Ni₂Co₂GeSi in No. 99 | AM05 | computed band gap: 0.00 eV
Ag2HgGeS4 in I-42m | DFT (LDA) (remark: doubtful: the gap is so narrow that the bands may be crossed or inverted) | computed smallest direct gap: 0.066 eV